Simulation summary

compound & space group & theory & result \\
\hline
Rb2PtCl4 & P4/mmm & r2SCAN+rVV10 shifted to the HSE06 gap & no(589 nm) 1.79; refractive index n in the crystallographic c direction at λ = 589 nm 1.64 \\
LiTlPbF4 & P2_1/m & HSE06 hybrid DFT & calculated min. direct gap 5.47 eV; calculated electronic band gap Eg with SOC included 5.08 eV; calculated lowest direct bandgap including spin-orbit interaction 5.22 eV \\